{"compound": "HfVP", "space_group": "Pnma", "system": "(112) surface", "method": "DFT (r2SCAN)", "E_vac − EF [eV]": 3.94}